Calculated properties

Crystal	Space group	Case	Theory	Remark	Result
o-hafnia	Pca2₁, no. 29	Si(Hf)-Si(Hf), charge +1, spin 1/2, about C1 symmetry, nucleus: O with 1 Si at 1.81 Å and 2 Hf at 2.32 to 2.65 Å, with the most spin	r2SCAN on HSE06 geometries	a lower, rearranged state exists; the electron may be partly the host's own; in a test radical the isotropic part was over 25% off the all-electron value	¹⁷O isotropic hyperfine coupling constant -88.9 MHz; A_dip(¹⁷O) (A∥ = A_iso + 2A_dip) -106 MHz
monoclinic zirconium dioxide	P2₁/c, no. 14	point defect Ru(Zr), charge +1, spin 3/2, about C1 symmetry, nucleus: O with 1 Ru at 1.87 Å and 2 Zr at 2.15 to 2.23 Å, 1.87 Å from the atom with the most spin	DFT-HSE06	-	¹⁷O isotropic hyperfine coupling constant -6.17 MHz; A_dip(¹⁷O) (A∥ = A_iso + 2A_dip) 6.60 MHz; ¹⁷O nuclear quadrupole coupling e²Qq/h -4.67 MHz; electric field gradient asymmetry parameter 0.23; Voronoi spin population of the atom 0.206 electrons; site-projected net spin of s character (PAW sphere) 0.003 electrons